Calculated properties

Nd-doped tetragonal (P42/nmc) HfO$_2$ with Nd on 6.25% of cation sites and compensating vacancies on 1.56% of O sites, fully relaxed, single Hf$_{30}$Nd$_2$O$_{63}$ SQS / r²SCAN (remark: the same calculation in r2SCAN+rVV10 missed its lab check; the tetragonal cell is distorted, and is tetragonal only on average) / energy difference from the polar Pca2_1 phase, E − E(Pca2_1): 33.4 meV per formula unit
silicon (100)-(2×1) with a single hydrogen on each dimer atom, etch step (*Si)SiF3 + HF(g) → *SiH + SiF4(g) (HF breaking the last Si-Si back bond; once the site has reacted with 2 HF), 1.18 nm² supercell / transition-state theory on HSE06-D3(BJ)//r2SCAN+rVV10 (remark: r2SCAN+rVV10 missed its lab check on barriers) / log10(rate/s⁻¹) per free site, from the gas at 1 Torr and 25 °C: -20.3 / log10(rate/s⁻¹) per free site, from the gas at 1 Torr and 250 °C: -10.5 / log10(rate/s⁻¹) per free site, from the gas at 1 Torr and 600 °C: -5.2 / lg(k/s⁻¹) at 25 °C, reactant already adsorbed: -13.8 / lg(k/s⁻¹) at 250 °C, reactant already adsorbed: -3.0
clean Mo(110) surface, reaction SiMe(NMe2)3 → C7H20N3Si* + H* (by C-H scission; SiMe(NMe2)3 = tris(dimethylamino)(methyl)silane), surface cell area 1.12 nm² / r2SCAN+rVV10 (remark: this method missed its lab check on barriers) / transition-state energy relative to the adsorbed state: 0.42 eV / transition-state energy relative to the separated reactants: -1.32 eV
GaAl7N8 in Cm, Hf on Al's site, an ordered alloy, on the 4b site with 4 N neighbours at a mean 1.89 Å / HSE (remark: a lower state may be missing; this method missed its lab check on levels) / ZPL energy for hole capture by the 0 charge state: 4.75 eV / Franck-Condon shift d$_{FC}$ for capture of a hole by a center of charge 0: 1.06 eV / average phonon energy for hole capture in charge state 0: 73 meV / lower limit on the Huang–Rhys factor for hole capture by a center of charge 0: 14.7 / classical hole capture barrier (q = 0): 3.19 eV / PL band maximum ħω_max for radiative capture of a VBM hole in charge state 0: 3.69 eV
amorphous Al$_2$O$_3$ with 7.2 OH/nm², reaction HfCp2Cl2 → Hf(C5H5)2Cl* + Cl* (HfCp2Cl2 = dichlorobis(cyclopentadienyl)hafnium), surface cell area 1.11 nm² / HSE06-D3(BJ)//r2SCAN+rVV10 (remark: not checked against measurements; one patch of a glass that a learned potential made; the product isn't quite the equation's; the slab has a lower form) / energy of the adsorbed products relative to the separated reactants: -1.64 eV
amorphous In-Ga-Zn oxide (In:Ga:Zn = 4:1:1), O atom (bonded to 2 In and 1 Ga; to 2 In and 2 Ga without the defect; 2.37 Å from the defect) at interstitial H (charge +1; as a hydroxyl; nearest metals Ga at 2.4 Å, In at 2.7 Å, In at 2.7 Å, Ga at 2.9 Å and Ga at 3.1 Å) / LAK on r2SCAN geometries (remark: such values missed their lab check; a learned potential made the glass) / C_Q(¹⁷O): 2.82 MHz
organosilicate glass (SiCOH) with CH3/Si = 2/3 (Si$_{27}$C$_{18}$O$_{45}$H$_{54}$ model), reaction Si-O + H2 → Si-H + H-O of one molecule with one Si-O bond, one bond selected for low E$_{TS}$, r = 1.63 Å, θ(Si–O–Si) = 134°, nearest neighbors of attacked Si: 3 O and 1 C, of leaving O: 2 Si / transition-state theory on r2SCAN+rVV10 (remark: not checked against measurements; the glass is a bond-switching model; may be several orders of magnitude too high; no tunnelling or back reaction) / log10 rate coefficient (s⁻¹, molecule already at the bond, 25 °C): -29.2 / reaction rate per bond at 25 °C in equilibrium with a gas reservoir at 1 bar (log10 of the value in s⁻¹): -35.2
elementary step CH$_3$C(O)CCHC(CCH)CH(CH)CH$_2$* + O* → CH$_3$C(O)CCHC(CCH)CH(C)CH$_2$* + OH* on Ru(10$\bar{1}$5) / r2SCAN+rVV10//rev-vdW-DF2 (remark: not checked against measurements) / reaction energy for separately adsorbed reactants and products: 0.11 eV